DFT results

model SiOCH: methylated a-SiO<sub>2</sub>, 2.8 Si-CH<sub>3</sub> nm⁻², 1.4 OH nm⁻², bis(diethylamino)silane adsorbed, slab cell with a surface area of 1.45 nm² / r2SCAN+rVV10 (remark: one patch of a glass that a learned potential made; the slab may have a lower form) / minimum N(molecule)–H(surface) distance: 1.67 Å / percentage elongation of the most stretched Si-N bond of the adsorbate: 3 % / net Bader charge of the adsorbed molecule: 0.08 e
amorphous Si<sub>3</sub>N<sub>4</sub> surface with 4.3 NH<sub>2</sub> nm⁻² and 4.3 NH nm⁻², (cyclopentadienyl)tris(dimethylamido)hafnium adsorbed, slab cell with a surface area of 1.16 nm² / r2SCAN+rVV10 (remark: a lower, reacted state exists; one patch of a glass that a learned potential made; the slab has a lower form) / minimum N(molecule)–H(surface) distance: 2.15 Å / net Bader charge of the adsorbed molecule: 0.00 e
Cu<sub>2</sub>O(100) surface bearing 5.6 bridging OH groups per nm², representing the native oxide of copper, aniline adsorbed, slab cell with a surface area of 1.43 nm² / r2SCAN+rVV10 / minimum N(molecule)–H(surface) distance: 1.93 Å / minimum H(molecule)–O(surface) distance: 2.15 Å / net Bader charge of the adsorbed molecule: 0.03 e
bare W(110) surface, NH3 adsorbed on a full inhibitor layer of acetic acid (bound by AcOH → C2H3O2* + ½ H2; 7.4 per nm²), slab cell with a surface area of 1.48 nm² / r2SCAN+rVV10 / minimum N(molecule)–H(surface) distance: 2.70 Å / net Bader charge of the adsorbed molecule: 0.01 e